DFT results

oxygen vacancy near the a-ZrO<sub>2</sub>/a-Al<sub>2</sub>O<sub>3</sub> interface, d<sub>int</sub> = 0.1 Å (in a-Al<sub>2</sub>O<sub>3</sub>, from interface #1) by HSE06 (remark: one site in one model; the glass itself may hold the carrier; the defect moves or rebonds away from this site; this method missed its lab check) → ε(+1/-1) − E<sub>VBM</sub>, a-ZrO<sub>2</sub> 4.91 eV